Computed values

Calculations on the (010) surface of Ca2LaIr (Pnma) (14.4 Å film) with HSE06 yield a WF of 2.6 eV.

With WC, we obtain for the (100) surface of TiCu2 (Cmcm) (11.8 Å film) a WF of 4.8 eV.

Calculations on the (11-20) surface of CIrV2 (R3m) (film 8.5 angstroms in thickness) with HSEsol yield a WF of 4.2 eV.

Calculations on the (10-10) surface of CrIr2 (P-62m) (film 12.4 angstroms in thickness) with PBEsol yield a WF of 5.1 eV.

Calculations on the (100) surface of MgLaCuGa2 (I-4m2) (4.3 Å film) with r²SCAN+SOC yield a WF of 3.2 eV.

Calculations on the (001) surface of AuSr2 (Pnnm) (film 9.0 angstroms in thickness) with PBEsol yield a WF of 2.7 eV.

Calculations on a thin (110)-oriented layer of calcium triphosphide (CaP3) (about 11 Å thick, with arsenic in place of the outermost phosphorus) with PBEsol yield a WF of 4.1 eV.

Calculations on the (001) surface of C2Hf2Ti (C2/m) (film 11.7 angstroms in thickness) with r²SCAN+rVV10 yield a WF of 2.9 eV.